Within DFT-r2SCAN, BaZnAl2 (R-3m) is found to have an imaginary dielectric function ε2 (interband only) at 3 eV of 13 and an imaginary dielectric function ε2 (interband only) at 5 eV of 4.6.

Ba3Ga2Sn4 (C2/m) was studied in DFT-r2SCAN, where its imaginary dielectric function ε2 (interband only) at 0.5 eV equals 15, its imaginary dielectric function ε2 (interband only) at 0.75 eV equals 9.6, its imaginary dielectric function ε2 (interband only) at 1 eV equals 8.8, its imaginary dielectric function ε2 (interband only) at 1.25 eV equals 8.6, its imaginary dielectric function ε2 (interband only) at 1.5 eV equals 13 and its imaginary dielectric function ε2 (interband only) at 2 eV equals 16.

Within DFT-r2SCAN, SrMg9Pd3 (C2/m) is found to have an imaginary dielectric function ε2 (interband only) at 0.5 eV of 137, an imaginary dielectric function ε2 (interband only) at 0.75 eV of 68, an imaginary dielectric function ε2 (interband only) at 1 eV of 37, an imaginary dielectric function ε2 (interband only) at 1.25 eV of 23, an imaginary dielectric function ε2 (interband only) at 1.5 eV of 14 and an imaginary dielectric function ε2 (interband only) at 2 eV of 7.7.

HfRuPtGa (I-4m2) was studied in DFT-r2SCAN, where its imaginary dielectric function ε2 (interband only) at 0.5 eV equals 5.2, its imaginary dielectric function ε2 (interband only) at 0.75 eV equals 7.7, its imaginary dielectric function ε2 (interband only) at 1 eV equals 11, its imaginary dielectric function ε2 (interband only) at 1.25 eV equals 12, its imaginary dielectric function ε2 (interband only) at 1.5 eV equals 13 and its imaginary dielectric function ε2 (interband only) at 2 eV equals 18.